Simulation summary

Crystal; Space group; Case; Theory; Remark; Result
a-InGaZnO (In:Ga:Zn = 4:1:1); -; O atom (bonded to 3 In and 1 Ga at 1.85 to 2.54 Å), pristine, quenched model 1; r²SCAN with semicore states; "such values missed their lab check; a learned potential made the glass"; quadrupole coupling C_Q of ¹⁷O -2.18 MHz
reaction Si2* → 2 Si* on Co/Si-terminated CoSi(100); -; -; harmonic transition-state theory on rev-vdW-DF2; "this method missed its lab check on barriers; the saddle has no imaginary mode on a rigid slab"; "log10 of the forward rate constant in s⁻¹ (200 °C) 9.6; log10 of the forward rate constant in s⁻¹ (300 °C) 10.2; log10 of the forward rate constant in s⁻¹ (400 °C) 10.5; log10 of the backward rate constant in s⁻¹ (300 °C, per site at unit coverages) 12.8"
isolated Ga⁰–Sr⁰ atom pair; -; classical trajectories on the repulsive branch of the lowest potential curve found, at the stated c.m. energy; scalar-relativistic ωB97M-V; not checked against measurements; "momentum-transfer cross section (at 100 eV) 4.33 Å²; momentum-transfer cross section (at 300 eV) 2.58 Å²; momentum-transfer cross section (at 1000 eV) 1.41 Å²; momentum-transfer cross section (at 3000 eV) 0.744 Å²"
a free-standing (010) film of 6 cation layers cut from non-polar orthorhombic (Pbcn) Hf0.5Zr0.5O2; -; indexed on a 4.9 × 5.7 × 5.2 Å cell, Hf and Zr in alternate planes, bare; one-shot HSE06 on r²SCAN+rVV10 orbitals and geometries; "this method missed its lab check; the k-mesh can miss a band edge"; "ionisation energy (from the bulk band edge, face with the higher vacuum level) 8.79 eV; ionisation energy (from the bulk band edge, face with the lower vacuum level) 8.46 eV"
wz-AlN with a cation-site Sc concentration of 25%; -; (0001) layer biaxially strained by -2%, one Al36Sc12N48 quasirandom cell, no configurational averaging; DFT-LDA; the same calculation in r2SCAN+rVV10 missed its lab check; electromechanical coupling kt² 10.3 %
gas-phase reaction SnHI3 → SnI3 + H; -; -; a collision-limit estimate on ωB97M-V//PBE0-D3(BJ); not checked against measurements; "log10 of an upper bound on the high-pressure rate constant in s⁻¹ (200 °C) -12.7; log10 of an upper bound on the high-pressure rate constant in s⁻¹ (300 °C) -7.5; log10 of an upper bound on the high-pressure rate constant in s⁻¹ (400 °C) -3.9"
amorphous Ga-Zn oxide (Ga:Zn = 1:5); -; "O atom (bonded to 4 Zn; 3.51 Å from the defect) at an O vacancy holding two H (charge 0; as two H on metals; the missing O was bonded to 4 Zn; nearest metals Zn at 1.7 Å, Zn at 1.8 Å, Zn at 2.8 Å, Zn at 2.9 Å and Zn at 3.7 Å)"; r2SCAN meta-GGA; "not checked against measurements; a learned potential made the glass; with the core hole its sign may differ"; "initial-state O 1s binding-energy shift (relative to its element's mean in the defect-free film) 0.12 eV; initial-state O 1s binding-energy shift (relative to the same atom without the defect) 0.12 eV"
InGaZnO4 in the amorphous state; -; O atom (bonded to 3 In and 2 Ga at 1.92 to 2.54 Å), pristine, quenched model 2; r²SCAN with semicore states; "such values missed their lab check; a learned potential made the glass; the sign means little, as η is near 1"; quadrupole coupling C_Q of ¹⁷O 2.48 MHz
amorphous In-Ga oxide (In:Ga = 1:1); -; "O atom (of a hydroxyl; neighbours In at 2.07 Å (which has 4 O), In at 2.18 Å (5 O); H at 0.981 Å; 0.98 Å from the defect) at interstitial H (charge +1; as a hydroxyl; nearest metals In at 2.6 Å, In at 2.7 Å, Ga at 2.8 Å, In at 2.8 Å and Ga at 2.9 Å)"; HSE06 on r²SCAN geometries; "such values missed their lab check; a learned potential made the glass; the sign means little, as η is near 1"; "quadrupole coupling C_Q of ¹⁷O 5.43 MHz; field-gradient asymmetry η 0.95"
reaction Me-amd* → CH3NC(CH3)NCH2* + H* on Ni(111); -; Me-amd: N,N'-dimethylacetamidinate; rev-vdW-DF2; -; "C-H distance in the transition state (breaking bond) 1.52 Å; magnitude of the transition state's imaginary frequency (rigid slab) 981 cm-1; net Bader charge on the adsorbate in the transition state -0.50 e; zero-point correction to the forward barrier -0.17 eV"
the reactant complex of the gas-phase ligand exchange ScBr3 + SiH3N(CH3)2 → Sc(N(CH3)2)Br2 + SiH3Br; -; singlet; PBE0-D3(BJ)//ωB97X-D3(BJ); not checked against measurements; enthalpy at 298 K relative to the separated reactants -153.8 kJ/mol
aqueous reaction Si(NH2)3-NHSi(OH)3 + OH⁻ (Si–N scission, SiN_x cluster model); -; 3 additional explicit water molecules, 1 M etchant, associative mechanism; ωB97M-V/C-PCM//B3LYP-D4; "this method missed its lab check; in ωB97M-V/SMD it lies below a neighboring minimum, so is no barrier from that side"; "Gibbs energy of the second transition state relative to the separated reactants (2 H transfers, 25 °C) 35.7 kJ/mol; Gibbs energy of the fourth transition state relative to the separated reactants (H transfer, 25 °C) 20.8 kJ/mol"
CCHCHCHC on the Si-terminated C49-TiSi2(021) surface (a < c < b); -; -; optB88-vdW//rev-vdW-DF2; the same calculation in rev-vdW-DF2 missed its lab check; formation energy (against CH4(g) and H2(g)) 5.84 eV
an isolated pair of neutral C and Hf atoms; -; lowest electronic state found, head-on collision, by centre-of-mass energy; scalar-relativistic PBE0; "not checked against measurements; lacks spin-orbit coupling, which matters here"; "distance of closest approach (at 1 eV) 1.379 Å; distance of closest approach (at 3 eV) 1.328 Å; distance of closest approach (at 10 eV) 1.210 Å; distance of closest approach (at 30 eV) 1.045 Å; distance of closest approach (at 100 eV) 0.833 Å"
clean TiN(100) vs. a-SiO2 with 4.1 OH/nm²; -; "initial uptake of bis(ethylbenzene)molybdenum after the inhibitor (dimethylamino)trimethylsilane (100 Pa; a layer with a one-molecule gap in each cell wherever it stays), precursor partial pressure 10 Pa"; transition-state theory on r²SCAN+rVV10 (no better than guessing on published processes); "this method missed its lab check on sticking probabilities; first steps on ideal surfaces, not a film's selectivity; one patch of a glass that a learned potential made; the slab has a lower form; this approach missed its lab check on selectivity; uptake on SiO2 is rough; uptake on TiN(100) may be too high"; log10 of the uptake rate on TiN(100) over that on SiO2 (250 °C) 18.1
MoO2Cl2 adsorbed on Si-terminated tetragonal MoSi2(112) precovered with 12.1 O per nm²; -; 1.24 nm² cell; r²SCAN+rVV10//rev-vdW-DF2; "the same calculation in rev-vdW-DF2 missed its lab check on clean surfaces; the surface itself rearranges; an adsorbed state may be short-lived; it may split as it lands; the layer has a lower arrangement that the search missed; may include a further rebuilding of the surface; it binds differently on the clean surface"; change in adsorption energy from the clean surface (positive if weaker) 1.65 eV
a-InGaZnO (In:Ga:Zn = 1:3:2); -; "O atom (bonded to 2 Ga and 1 Zn; 2.84 Å from the defect) at an O vacancy holding one H (charge -1; as H on metal; the missing O was bonded to 3 Ga; nearest metals Ga at 1.4 Å, In at 2.1 Å, Zn at 2.4 Å, Ga at 3.3 Å and Ga at 3.4 Å)"; r2SCAN meta-GGA; "not checked against measurements; a learned potential made the glass; metals trap two of the electrons, and in HSE06 such forms are almost never as stable as charge +1; without the cell's charged background, about 0.2 eV higher per unit of positive charge; with the core hole its sign may differ"; "initial-state O 1s binding-energy shift (relative to its element's mean in the defect-free film) -0.26 eV; initial-state O 1s binding-energy shift (relative to the same atom without the defect) -0.40 eV"
H-passivated Si(100)-2×1 surface made up of H–Si–Si–H dimers; -; "band of the antisymmetric C-H stretch of CH2 bonded to two C (mixed with the antisymmetric C-H stretch of CH2 bonded to C and Si; one mode per cell) at the reacting site after the step Si-H* + Si(nPr)(OMe)3 → Si-Si(nPr)(OMe)2* + MeOH, slab model with a cell area of 1.2 nm²"; rev-vdW-DF2; the product may have lower forms; mean length of the stretching bonds 1.106 Å
gas-phase DEA reaction CBr2 + e⁻ → CBr + Br⁻; -; -; ωB97M-V//ωB97X-D3(BJ); not checked against measurements; thermochemical threshold energy at 0 K -0.60 eV
the gas-phase dissociative ionization e⁻ + GaH2(NEtMe) → GaH(NEtMe) + H⁺ + 2 e⁻; -; -; B2GP-PLYP-D3(BJ)//ωB97X-D3(BJ); not checked against measurements; thermochemical threshold energy at 0 K 16.99 eV
substitutional B on the Al site at the 180° domain wall lying in the (10-10) plane of wurtzite AlN; -; zigzag IDB*, -2% biaxial strain perpendicular to c, q = 0, 92 Å² of wall per defect; LDA on r²SCAN+rVV10 geometries; not checked against measurements; "binding energy to the wall (positive if they attract) 0.215 eV; size of its energy difference between the two domains 0.000 eV"
the reaction Mo(C6H6)* → Mo* + C6H6* on Mo(110) precovered with 10.7 O per nm²; -; 1.12 nm² cell; harmonic transition-state theory on optB88-vdW//rev-vdW-DF2; "the same calculation in rev-vdW-DF2 missed its lab check on clean surfaces' barriers; the layer has a lower arrangement that the search missed; only an estimate, as no saddle converged"; "log10 of the forward rate constant in s⁻¹ (200 °C) -8.2; log10 of the forward rate constant in s⁻¹ (300 °C) -4.4; log10 of the forward rate constant in s⁻¹ (400 °C) -1.8"
Li2RhAl; F-43m; -; RPBE; not checked against measurements; product ρλ of resistivity and mean free path (constant mean free path) 9.94 ×10⁻¹⁶ Ω m²
baddeleyite-type HfO2; -; H–H defect pair (H_i–H_i), charge +1, spin 1/2, about C1 symmetry, nucleus: Hf with 7 O at 2.03 to 2.28 Å, 3.55 Å from the atom with the most spin; r²SCAN on HSE06 geometries; this charge is never the stable one; net spin on the atom (in its Voronoi cell) 0.015 electrons